At the PBE level, the (111) surface of Au [Fm-3m] (12.0 Å film) shows a γ_surf of 0.68 J m⁻². When Au (Fm-3m) is measured, the mean surface energy is 1.41 J/m² (near melting point).